We ran DFT-r2SCAN on a random alloy of Ca0.75Y0.25Mn2Ge2 [I4/mmm] and found that its enthalpy of mixing is 3.0 meV per atom, its regular solution parameter Ω is 0.080 eV per shared site, its net spin magnetic moment per atom is 0.00 Bohr magnetons per atom, its density is 5.48 g/cm3 and its departure of the cell volume from Vegard's law (positive if larger) is -0.4 %.

We ran r2SCAN with HSE06 band edges on a S atom occupying a P lattice site in IrPTe [Pbca] and found that its zero-phonon line for hole capture in charge state 0 is 1.28 eV, its d_FC (hole capture, initial charge state 0) is 0.18 eV, its mean phonon energy ħω for hole capture at q = 0 is 30 meV, its lower bound on the Huang–Rhys factor S for hole capture in charge state 0 is 6.2, its ΔE_b (classical, nonradiative hole capture, q = 0) is 1.61 eV and its peak photon energy emitted if hole capture by the 0 charge state is radiative is 1.09 eV.

When Y vacancy in Y3CuSiS7 [P63] is calculated with r2SCAN with HSE06 band edges (remark: further charges may be stable), the PL FWHM (300 K, electron capture, initial charge -2) is 0.32 eV.

We ran r2SCAN+rVV10 on the (10-11) surface plane of Ca5As3 [P6_3/mcm] (CaAs-terminated, with Ca beneath) and found that its work function Φ is 3.13 eV.

When a F atom occupying a S lattice site in Mg3HgS4 [Pmn2_1] (Wyckoff site 2a, x = 0, y = 0.18, z = 0.63) is calculated with r2SCAN with HSE06 band edges, the N_unpaired (q = +1) is 0.00, the N_unpaired (q = 0) is 1 and the N_unpaired (q = -1) is 0.00.

We ran DFT-r2SCAN on InAl2P3 [Cc] and found that its mean atomic volume is 22.1 Å3/atom.

We ran r2SCAN+rVV10 on the (011) surface plane of barium copper tin selenide [Ama2] (Se-terminated, with Ba2Se2 beneath and, on the other side, Se-terminated, with 2 Cu beneath) and found that its averaged surface energy E_surf is 0.54 J/m² and its mean tensile surface stress τ (in-plane average) is 0.3 N/m.

We ran DFT-r2SCAN on a neutral Sr vacancy in SrAl2(PO4)2F2 [P212121] (Sr-rich) and found that its unrelaxed defect formation energy is 12.14 eV and its change in net magnetisation is 2 Bohr magnetons.

We ran DFT-r2SCAN on the (100) surface plane of full-Heusler YPd2Sb (YSb-terminated, with 2 Pd beneath) and found that its work function Φ is 2.82 eV.

We ran r2SCAN+U on a random alloy of GdVxTi1−xO3 (x = 0.25) [Pnma] and found that its enthalpy of mixing is -3.9 meV per atom, its regular solution parameter Ω is -0.104 eV per shared site, its net spin magnetic moment per atom is 1.15 Bohr magnetons per atom, its density is 7.14 g/cm3 and its departure of the cell volume from Vegard's law (positive if larger) is 0.2 %.

When the (101) surface plane of K2Na3SiP3 [Pnma] (Na-terminated, with P beneath) is calculated with r2SCAN+rVV10, the vertical relaxation of surface sodium (negative towards the centre of the slab) is 0.07 Å.

When an In antisite on the Pt site in PtIn6Ge2O9 [Fm-3m] is calculated with r2SCAN with HSE06 band edges, the N_unpaired (q = +3) is 0.00, the N_unpaired (q = +2) is 1, the N_unpaired (q = +1) is 2, the N_unpaired (q = 0) is 1 and the N_unpaired (q = -1) is 0.00.